Calculated properties

We ran r2SCAN on an O atom (bonded to 2 Ga and 2 Zn; 3.38 Å from the defect) at an O vacancy (charge +2; the missing O was bonded to 1 In, 1 Ga and 1 Zn; nearest metals Zn at 1.7 Å, In at 2.1 Å, Ga at 2.9 Å, Zn at 3.2 Å and Zn at 3.5 Å) in a-InGaZnO4 obtained at a quenching rate of 270 K ps⁻¹ (remark: not checked against measurements; a learned potential made the glass; includes a lasting rearrangement of the glass; without the cell's charged background, about 0.2 eV higher per unit of positive charge; with the core hole its sign may differ) and found that its initial-state chemical shift of the O 1s binding energy from its mean in the defect-free film is 0.54 eV and its O 1s binding energy shift in the initial-state approximation, relative to the same atom without the defect is 0.16 eV.